Simulation summary

When the reaction Mo(PhMe)2* + O* → Mo(cyclo[C(CH2)CHCHCHCHCH])(PhMe)* + OH* on Mo(110) is calculated with harmonic transition-state theory on r2SCAN+rVV10//rev-vdW-DF2 (remark: the same calculation in rev-vdW-DF2 missed its lab check on barriers), the 200 °C forward rate constant per site at unit coverages, log10(k/s⁻¹) is 0.1, the 300 °C forward rate constant per site at unit coverages, log10(k/s⁻¹) is 2.3, the 400 °C forward rate constant per site at unit coverages, log10(k/s⁻¹) is 3.8 and the log10 of the reverse rate coefficient in s⁻¹ per surface site at 300 °C, for unit coverages of the reacting species is -21.6.